First-principles data

The neutral C self-interstitial (C(i)) in Zr3CN (R-3, No. 148) (calculated in a cell of 30 atoms) was studied in r2SCAN meta-GGA, where its largest shift of a host atom equals 0.141 Å.

Within PET-OMAD-S (machine-learned potential), the (100) ZrPtSi2 surface (Pmn21, No. 31) (slab thickness = 4.1 Å) is found to have a surface energy of 1.44 J/m².

Within DFT-LDA, PbGeP2 (P3m1, No. 156) is found to have a volume of 26.1 Å³ per atom.

Within DFT (PBEsol), Ni2Pt2GeSi3 (Pm, No. 6) (remark: doubtful: it includes the strain energy of another functional's geometry) is found to have a formation energy of -0.57 eV per atom.

the (11-20) CdZn4Se5 surface (R3m, No. 160) (slab thickness = 8.1 Å) was studied in DFT (PBEsol), where its ionization potential equals 5.71 eV.

Within DFT (PBE), the (11-20) surface of Ga2PSb (P3m1) (8.3 Å film) is found to have an ionization potential of 4.94 eV.

Within r²SCAN+SOC, a neutral Ta-on-Nb antisite (Ta(Nb)) (site 1 of 4) in HfTaNb4N6 (Pm, No. 6) (calculated in a cell of 24 atoms) is found to have a density of states within about 0.4 eV of the Fermi level of 0.269 states/eV per atom.

Within optB88-vdW, a neutral vacancy on the O sublattice (V(O)) (site 3 of 3) in In2O3 (indium(III) oxide) (R3m, No. 160) (35-atom simulation cell, O-rich chemical potentials) (remark: doubtful: it includes the strain energy of another functional's geometry) is found to have a formation energy of 3.58 eV.